Simulation summary

mBEEF predicts that a neutral In-on-As antisite (site 2 of 4) in In2AlPAs2 (P3m1) (48-atom cell, from the pure elements) (remark: doubtful: it includes the strain energy of another functional's geometry) has a formation energy of 3.01 eV.

DFT-PBEsol gives the (001) surface plane of orthorhombic Ti<sub>5</sub>VIr<sub>6</sub> (Immm) (d<sub>slab</sub> = 6.1 Å) a surface energy of 2.77 J/m².

WC predicts that a neutral missing Si atom in tetragonal Zn<sub>2</sub>GeSiN<sub>4</sub> (I-42m) (supercell size: 40 atoms) has a net spin moment of the cell of 3.999 μB and a largest spin moment on one atom of 0.258 μB.

MACE-MPA-0 (machine-learned potential) predicts that Mn3Ir3Co3PbSi2 (Imm2) has a formation energy of -0.20 eV per atom.

DFT-HSE06 predicts that monoclinic La<sub>6</sub>Cu<sub>3</sub>Zn<sub>10</sub>In<sub>2</sub>Ga<sub>9</sub> (P2) (closely spaced dopants) (remark: doubtful: it includes the strain energy of another functional's geometry) has an interaction energy of the pair (negative for attraction) of 0.099 eV.

DFT-PBEsol predicts that the (010) surface plane of orthorhombic Ba<sub>2</sub>SnGe (Amm2) (d<sub>slab</sub> = 5.2 Å) has a work function of 1.98 eV.

PET-MAD-S 1.6 (machine-learned potential) predicts that NbW4Mo5 (P4/mmm) has a bulk modulus of 205 GPa.

TM gives a film with its surfaces parallel to the (110) planes of HfCu<sub>2</sub>In (thickness ≈ 9 Å) a density of states within about 0.2 eV of the Fermi level of 0.458 states/eV per atom.

GLLB-SC gives a neutral missing Se atom in orthorhombic Zn<sub>6</sub>S<sub>3</sub>Se<sub>2</sub>Te (C222) (supercell size: 24 atoms) a theoretical widest gap near the Fermi level of 2.728 eV and a theoretical gap between filled and empty levels of 2.728 eV.

MS-B86bl gives the (100) surface plane of tetragonal BaMgBiH (P4/nmm) (d<sub>slab</sub> = 9.4 Å) (remark: doubtful: it includes the strain energy of another functional's geometry) a surface energy of 0.53 J/m².

DFT-r2SCAN gives monoclinic VIr<sub>2</sub>Te<sub>4</sub>Se<sub>2</sub> (Cm) a density of 8.674 g/cm³, a mean distance to the nearest neighbour of 2.590 Å, a lattice constant a of 19.57 Å, a lattice constant b of 3.970 Å, a lattice constant c of 5.447 Å and a β of the conventional cell of 93.09 °.

vdW-DF-cx predicts that Sn substituting for Bi (site 3 of 3) in BiTeO4 (C2) (1 in 4) has a net spin moment of the cell of 0.997 μB and a largest spin moment on one atom of 0.193 μB.

DD-r2SCANH gives monoclinic Rb<sub>2</sub>Ag<sub>2</sub>ZrS<sub>2</sub>Se<sub>2</sub> (C2) a theoretical widest gap near the Fermi level of 3.566 eV and a theoretical gap between filled and empty levels of 3.566 eV.

DFT-HSE06 gives the (11-20) surface of YScPd4Sn2 (R-3m) (11.6 Å film) a theoretical band gap of 0.00 eV.

DFT-r2SCAN predicts that Co substituting for Ag in BaScAgS2Se (Cmcm) (1 in 6) has a net spin moment of the cell of 2 μB and a largest spin moment on one atom of 1.863 μB.

rVV10 gives CsO3 (P21/c) a density of states within about 0.4 eV of the Fermi level of 0.658 states/eV per atom.

DFT-HSE06 predicts that Ba2TmNbO6 (Fm-3m) has a spin polarisation near the Fermi level of -100 % and a largest spin moment on one atom of 1.942 μB.

DFT-PBEsol predicts that Fe incorporated on the Mo sublattice (next to 2 Mo and 6 V) in rhombohedral V<sub>3</sub>Mo<sub>4</sub> (R-3) (1/16 substitution) has a density of states within about 0.4 eV of the Fermi level of 0.679 states/eV per atom.

r2SCAN+rVV10 predicts that Ru2CoNi2Al5 (P4mm) has a density of states within about 0.2 eV of the Fermi level of 0.360 states/eV per atom.

DFT-PBEsol predicts that Ta2WCo5 (Pmmm) has a volume of 12.4 Å³ per atom.

DFT (LDA) gives monoclinic Sr<sub>2</sub>Zn<sub>2</sub>InGa<sub>5</sub> (C2) (remark: doubtful: it includes the strain energy of another functional's geometry) an energy of mixing from SrZnIn3 and SrZnGa3 in the I4mm structure of 8.757 meV/atom.

DFT-HSE06 gives the (101) surface plane of tetragonal Nb<sub>3</sub>Pd<sub>2</sub> (I4/mmm) (d<sub>slab</sub> = 8.3 Å) a work function of 4.17 eV.

DFT-HSE06 gives the (110) surface plane of tetragonal TiW<sub>4</sub> (I4/m) (d<sub>slab</sub> = 19.9 Å) a density of states within about 0.2 eV of the Fermi level of 0.609 states/eV per atom.

PET-OMat-S (machine-learned potential) predicts that tetragonal Mo<sub>5</sub>WSi<sub>2</sub> (P-4m2) has a bulk modulus of 249 GPa.